DFT results

O(ads) on the Rh (100) facet, O areal density 1.7 nm⁻², minimum-energy site by rev-vdW-DF2 -> maximum displacement of the host atoms 0.05 Å, host deformation energy 0.06 eV
atomic nitrogen incorporated interstitially in tetragonal WSi₂ just below its Si-terminated (112) facet, N coverage 9.7 atoms/nm² (8 per cell), most weakly bound atom at its most stable subsurface site within 2.15 Å of the surface, the rest staying adsorbed by rev-vdW-DF2 (remark: the layer reconstructs the surface, and other reconstructions may be lower) -> maximum host-atom displacement induced by all N atoms in the cell 1.76 Å, lattice distortion energy of the host per cell, induced by all N atoms together 6.41 eV